When the surface reaction CH3CH2CH2CH3* → CH3CH2CH2CH2* + H* on the Al-terminated γ-TiAl(110) surface is calculated with harmonic transition-state theory on r²SCAN+rVV10//rev-vdW-DF2 (remark: the same calculation in rev-vdW-DF2 missed its lab check on barriers; the slab's lower magnetic state isn't used), the log10(k_1/s⁻¹), forward step, T = 200 °C is -2.9, the log10(k_1/s⁻¹), forward step, T = 300 °C is -0.3, the log10(k_1/s⁻¹), forward step, T = 400 °C is 1.5 and the reactive sticking coefficient at 300 °C (log10) is -13.2.
When CHOH* → CH* + OH* on hex. MoSi2(10-11) (Si-term.) is calculated with harmonic transition-state theory on rev-vdW-DF2 (remark: this method missed its lab check on barriers), the log10(k_1/s⁻¹), forward step, T = 200 °C is 9.4, the log10(k_1/s⁻¹), forward step, T = 300 °C is 10.0, the log10(k_1/s⁻¹), forward step, T = 400 °C is 10.4 and the log10 k_b (s⁻¹ per site, unit coverages) at 300 °C is -3.3.
When isolated Cd atom on suspended pristine bilayer SiO2 (hexagonal) is calculated with rev-vdW-DF2 on r²SCAN+rVV10 geometries (remark: the same calculation in r2SCAN+rVV10 missed its lab check), the adsorption energy at the most stable site, relative to the isolated atom (positive = bound) is 0.10 eV and the transition-state energy relative to the isolated atom, for passage through the sheet is 1.58 eV.
We ran r²SCAN+rVV10 on the ligand transfer F* + GeCl4 → Cl* + GeFCl3, which hands Cl to a top Hf atom (originally bonded to 6 F) on HfF4(100) (1.52 nm² cell) and found that its q_TS(Hf) of the reacting atom (Bader) is 2.90 e, its q_TS(F) of the reacting atom (Bader) is -0.74 e, its q_TS(Ge) of the reacting atom (Bader) is 2.02 e and its q_TS(Cl) of the reacting atom (Bader) is -0.55 e.
We ran GGA-PBEsol on HfO2:Ca (Pca2₁, 6.25% cation-site substitution, 3.12% of O sites vacant for charge balance) ((001) film, biaxial strain ε = -2%, one quasi-random cation arrangement in a Hf30Ca2O62 cell) (remark: not checked against measurements) and found that its calculated electronic band gap (counting any defect levels) is 3.63 eV.
We ran rev-vdW-DF2 on the reaction Ta(CH3)3Cl2* → Ta(CH3)3Cl* + Cl* on Al-terminated Al3Ta(110) (remark: this method missed its lab check; an adsorbed state has a lower form, perhaps behind a barrier) and found that its forward activation barrier from the adsorbed reactant is 0.26 eV.
When interstitial C in beta-Ga2O3 in C2/m (charge 0, at a 3-fold site of O, C1 symmetry, local vibrational mode: the 2nd highest of 2, an asymmetric Ga-C-Ga stretch) is calculated with r²SCAN (remark: its lab check passed, but had no case like this), the ¹²C→¹³C isotope shift of the harmonic frequency for the defect's C atom is -31.4 cm⁻¹.
When the reaction O-H* + Ru(EtCp)2 → O-Ru(EtCp)* + EtCpH (Ru(EtCp)2 = bis(ethylcyclopentadienyl)ruthenium) at a full inhibitor layer of butanethiol (bound by BuSH + OH* → C4H9S* + H2O; 5.2 per nm²) on amorphous InGaZnO4 with 6.9 OH per nm² (1.16 nm² cell) is calculated with rev-vdW-DF2//r²SCAN+rVV10 (remark: not checked against measurements; from a constrained structure, not a true saddle; one patch of a glass that a learned potential made; the slab has a lower form), the TS energy relative to separated reactants is 5.32 eV, the activation barrier from the adsorbed state is 5.95 eV and the ΔE_TS, inhibited minus uninhibited surface, each at its best site is 4.60 eV.
When the decomposition of surface-bound COOH to surface-bound COH and oxygen adatom on Pt(111) is calculated with optB88-vdW//rev-vdW-DF2 (remark: the same calculation in rev-vdW-DF2 missed its lab check), the forward activation barrier from the adsorbed reactant is 2.29 eV.
When the (110) antiphase domain boundary with a lateral shift in cubic indium(III) arsenide in F-43m, no. 216 (translated along the interface relative to the ideal geometry) is calculated with PBEsol on r²SCAN geometries (remark: not checked against measurements), the planar fault energy is 474 mJ/m².
When the reaction H2* → 2 H* on Ir(111) precovered with 5.8 CO per nm² (1.03 nm² cell) is calculated with r²SCAN+rVV10//rev-vdW-DF2 (remark: not checked against measurements), the reaction energy E_rxn, non-interacting separate adsorbates is -0.96 eV.
When the gas-phase reaction SiCl3(NHtBu) → SiCl3 + NHtBu is calculated with PBE0-D3(BJ) (remark: not checked against measurements), the BDE_298 is 416.2 kJ/mol and the ΔS_rxn at 298 K and 1 bar is 194 J/(mol K).
When a C atom (in CH3; bonded to 3 H, and to Ge of the surface) of reacted GaMe3 (split into C2H6Ga (on Ge) and CH3 (on Ge)) on bare Ge(100) p(2×2) surface with tilted dimers (coverage = 0.78/nm2) is calculated with HSE06 ΔSCF on r²SCAN+rVV10 geometries (remark: its lab check passed, but had no case like this; other products may be lower), the E_B(C 1s) (adsorbate-free surface E_vac = 0, calibrated to one experimental line) is 288.57 eV.
We ran r²SCAN on Zn on a lattice site adjacent to a monovacancy (ZnSi–VSi) in diamond cubic silicon (net magnetization 0 μB (q = 0), 1 μB (q = -1)) (remark: it has rearranged away from the named sites; such energies were too low in their lab check) and found that its vertical emission energy for recombination of a conduction band electron with the defect in charge state 0 is 0.24 eV, its vertical photoionization energy for electron emission from charge state -1 is 0.28 eV, its vertical transition energy for radiative hole capture, initial charge state -1 is 0.49 eV and its vertical optical ionization energy, hole to the valence band, initial charge state 0 is 0.53 eV.
When the recoil ejection of AlF from the surface of fluorinated α-Al2O3(0001), with 5.1 terminal F and 5.1 bridging F per nm² (kick along the outward normal to the group AlF as a whole, which has 2 Al-O and 1 Al-F bonds to the surface and whose Al lies 1.61 Å below the highest atom, 1.37 nm² cell at 0 K) is calculated with r²SCAN (remark: not checked against measurements), the energy to remove a neutral AlF fragment to infinity without any relaxation is 10.71 eV.
When Ga-Lu co-doped wurtzite AlN with 8.33% Ga and 8.33% Lu on the cation sites (zero stress, one Al40Ga4Lu4N48 special quasirandom structure (SQS)) is calculated with r²SCAN+rVV10, the volumetric mass density is 4.338 g cm⁻³, the effective polar phonon frequency perpendicular to the c axis is 640 cm⁻¹ and the c-axis effective polar phonon wavenumber is 581 cm⁻¹.
We ran rev-vdW-DF2 on the band of the antisymmetric Mo-C stretch of C bonded to Mo and O (mixed with the skeletal bend at C bonded to Mo and O; 2 modes per cell) at the reacting site after the step Mo(CO)6 → Mo(CO)5* + CO on (0001) surface of β-Si3N4 bearing 6.0 NH2 and 6.0 NH per square nanometer (1.5 nm² surface cell) (remark: such values missed their lab check in r2SCAN+rVV10; the product may have lower forms) and found that its intensity-weighted mean harmonic frequency is 407 cm⁻¹.
We ran scalar-relativistic r²SCAN on an isolated pair of neutral Fe atoms (lowest electronic state found, spin-unrestricted) and found that its expectation value of S² at a separation of 1.2 Å is 0.65, its expectation value of S² at a separation of 1.3 Å is 2.01, its expectation value of S² at a separation of 1.4 Å is 6.04, its expectation value of S² at a separation of 1.5 Å is 6.05, its expectation value of S² at a separation of 1.6 Å is 6.06 and its expectation value of S² at a separation of 1.8 Å is 12.13.
We ran HSE06 (relaxed in HSE06) on H_i in a-In-Ga-Zn-O (In:Ga:Zn = 1:3:2) (number of atoms: 168, sample index: 2) (remark: a learned potential made the glass; the activation energy is too high, to judge by measurements) and found that its effective long-range hopping barrier with the deepest site as energy zero, charge +1 is 1.38 eV.
We ran r²SCAN on N incorporated on the O sublattice (NO) in rutile germanium oxide in P4_2/mnm, no. 136 and found that its Bader charge of the N atom in charge state 0 is -1.14 e and its Bader charge of the N atom in charge state -1 is -1.64 e.
When an O monovacancy (VO) in ferroelectric orthorhombic hafnium dioxide (charge +1, spin 1/2, on the O site with 3 Hf at a mean 2.10 Å, about C1 symmetry, nucleus: Hf with 6 O at 2.01 to 2.22 Å, 3.95 Å from the atom with the most spin) is calculated with r²SCAN on HSE06 geometries (remark: the electron may be partly the host's own), the integrated spin magnetization in the atom's Voronoi volume is 0.145 electrons.
When an In atom (with a share of the trapped electrons; neighbours O at 2.13, 2.14, 2.15, 2.24 and 2.49 Å; nearest metal Ga at 2.92 Å; 2.0 Å from the defect) at an O vacancy (charge 0; the missing O was bonded to 2 In and 2 Ga; nearest metals In at 2.0 Å, In at 2.0 Å, Ga at 2.1 Å, Ga at 2.5 Å and Ga at 3.1 Å) in In-Ga-O in the amorphous phase (In:Ga at. ratio 1:5) is calculated with r²SCAN ΔSCF (remark: not checked against measurements; a learned potential made the glass), the ΔBE(In 3d) relative to the In mean in the defect-free film is -0.68 eV.
We ran LAK on r²SCAN geometries on a Zn atom (bonded to 4 O at 1.97 to 2.10 Å) in amorphous In-Ga-Zn oxide (In:Ga:Zn = 1:1:4) (defect-free, quenched sample 2) (remark: such values missed their lab check; a learned potential made the glass) and found that its electric quadrupole interaction constant C_Q(⁶⁷Zn) is 20.5 MHz.
When glide by [001] on the (110) slip plane of cubic ruthenium aluminide in Pm-3m, no. 221 (ε_zz = +3% (z ∥ plane normal), enthalpy at the corresponding fixed σ_zz) is calculated with r²SCAN, the magnitude of the slip vector is 2.983 Å.
When the reaction Si-CH3 + HCl → Si-Cl + CH4 of one molecule with one Si-CH3 bond in porous organosilicate glass (SiCOH) with a CH3:Si ratio of 2:3 (Si27C18O45H54 model) (at one 1.84 Å bond picked for a low transition state, with the attacked Si bonded to O at 1.62, O at 1.62, O at 1.63 and C at 1.84 Å, and the leaving C to 3 H and 1 Si at angles of 111°, 111° and 112° to the bond) is calculated with r²SCAN on r²SCAN+rVV10 geometries (remark: the same calculation in r2SCAN+rVV10 missed its lab check on reaction energies; the glass is a bond-switching model), the reaction energy E_rxn (w.r.t. the isolated molecule and bare glass, by-product outgassed, negative if downhill) is -1.08 eV.
We ran r²SCAN+rVV10 on the polar o-phase of Hf0.5Zr0.5O2 (Pca2₁) ((001) film, biaxial strain ε = +3%, one quasi-random cation arrangement in a Hf16Zr16O64 cell) and found that its mean Born charge of hafnium is 5.24 e, its mean Born charge of zirconium is 5.32 e and its mean Born charge of oxygen is -2.64 e.
When the gas-phase reaction BCl2(NEt2) → BCl(NEt2) + Cl is calculated with r²SCAN-D4//PBE0-D3(BJ) (remark: not checked against measurements), the BDE_298 is 488.8 kJ/mol.
When an In atom (neighbours O at 2.01, 2.08, 2.23 and 2.31 Å; H at 1.84 Å; nearest metal Ga at 3.10 Å; 1.84 Å from the defect) at an O vacancy holding two H (charge +2; as one H on metal and a hydroxyl; the missing O was bonded to 3 In; nearest metals In at 2.0 Å, In at 2.2 Å, In at 2.2 Å, Ga at 3.0 Å and Zn at 3.1 Å) in amorphous InGaZnO_x (In/Ga/Zn molar ratio 4/2/3) is calculated with r²SCAN ΔSCF (remark: not checked against measurements; a learned potential made the glass; without the cell's charged background, about 0.2 eV higher per unit of positive charge), the ΔBE(In 3d) relative to the In mean in the defect-free film is 0.42 eV.
When interstitial O (O(i)) in zinc-blende gallium(III) phosphide (charge state -2, free-carrier scattering neglected) is calculated with PBEsol (partly with r²SCAN force constants) + T-matrix and Boltzmann transport (remark: the same calculation in r2SCAN missed its lab check on dopants that give free carriers; the defect's scattering is probably a little low), the κ_L at room temperature with 1 × 10¹⁷ defects/cm³ is 96.5 W m-1 K-1, the phonon thermal conductivity at room temperature and a defect density of 1 × 10¹⁸ cm⁻³ is 93.2 W m-1 K-1, the lattice heat conductivity for 1 × 10¹⁹ defects per cubic centimeter at room temperature is 73.4 W m-1 K-1, the 300 K lattice thermal conductivity at a defect density of 1E20 cm-3 is 37.3 W m-1 K-1 and the κ_L at room temperature with 1 × 10²¹ defects/cm³ is 15.3 W m-1 K-1.
We ran r²SCAN+rVV10 on r²SCAN geometries on cleavage along a (111) plane decorated with F interstitials in cubic aluminum in Fm-3m, no. 225 (3.63 F atoms/nm² (1 per 4 primitive surface cells), charge-neutral supercell, cleaved between atomic layers 2.30 Å apart) (remark: not checked against measurements) and found that its change in relaxed work of separation per F atom (bulk-to-surface segregation energy, negative if embrittling) is -2.09 eV, its relaxed (W_sep − W_sep,pure)/W_sep,pure is -55.2 % and its energy per unit cross-sectional area to cleave into two relaxed surfaces is 0.988 J/m².
We ran r²SCAN+rVV10 on rock salt Al0.67Sc0.33N with P on 8.33% of the anion sites (zero stress, one Al32Sc16P4N44 special quasirandom structure (SQS)) (remark: not checked against measurements) and found that its a-axis lattice constant is 4.318 Å.
We ran rev-vdW-DF2 on r²SCAN+rVV10 geometries on isolated Sb atom on suspended pristine bilayer SiO2 (hexagonal) (remark: not checked against measurements; the top is a crossing of two electronic states; assumes that the spin changes freely) and found that its through-plane migration barrier across the sheet from the landing site is 2.58 eV.